Q: What does PBE give for BiCdLi5Sn in R3m?
A: The calculated Eg is 0.00 eV.

Q: What does HSE06 give for CdCsDySe3 in Cmcm (remark: 4f levels left out)?
A: The calculated Eg is 3.11 eV.
As measured, it has a band gap of 2.51 eV (single crystal, (001) face).

Q: What does HSE06 give for CsLa2GaO5 in I4/mcm?
A: The calculated Eg is 4.60 eV.

Q: What does HSE06 give for MnNaTe2 in Pc?
A: The calculated Eg is 0.00 eV.

Task: estimate the PBE result for MnPd2Sb2Ti in I-42d.
Answer: calculated Eg 0.28 eV

Q: What does r²SCAN+rVV10 give for Ag2FeGaS4 in I-4?
A: The calculated Eg is 0.87 eV.

Task: estimate the r²SCAN result for α-lithium aluminate in R-3m.
Answer: calculated Eg 7.50 eV

Q: What does r²SCAN give for 3C-barium ruthenate?
A: The calculated Eg is 0.00 eV.